Q: What does transition-state theory on r²SCAN+rVV10 give for the reaction O-Sb(OEt)2* → O-Sb(OH)(OEt)* + CH2=CH2 (alkene elimination; following O-H* + Sb(OEt)3 → O-Sb(OEt)2* + EtOH; the grafted Sb is bonded to one O of the surface) on α-cristobalite SiO2(101) with 4.9 single silanols per nm² (1.63 nm² cell) (remark: not checked against measurements)?
A: The log10 of k in 1/s for the activated step at a temperature of 100 °C is -14.1, the log10 of k in 1/s for the activated step at a temperature of 200 °C is -8.4, the log10 of k in 1/s for the activated step at a temperature of 300 °C is -4.6 and the log10 of k in 1/s for the activated step at a temperature of 400 °C is -2.0.